single Al adatom at an W-substituted A-type step of Al(111), with every second edge atom replaced by W | DFT (PBEsol) (remark: the same calculation in r2SCAN+rVV10 missed its lab check on barriers; the adatom is metastable, as it's lower once it enters or rearranges the surface; the added element's arrangement is assumed) | activation energy for adatom hopping on the upper terrace: 0.201 eV | Ehrlich–Schwoebel barrier for exchange (step-descent saddle energy minus terrace saddle energy): -0.091 eV